rhombohedral InCr(BO<sub>3</sub>)<sub>2</sub> (R-3, rhombohedral) was studied in the spin-polarised Bethe-Salpeter equation (on G0W0's levels from HSE06), where its energy of the lowest d-d exciton by the Bethe-Salpeter equation equals 1.99 eV.